Computed values

With rVV10, we obtain for Cu₂WBr₆ in R3̄ a single-crystal elastic constant C33 of 34.47 GPa, a single-crystal elastic constant C44 of 5.53 GPa and a Poisson's ratio (Hill) of 0.332.
With HISS, we obtain for Ba₂ZnCuAl₆ in R3̄m a calculated Eg of 0.0 eV.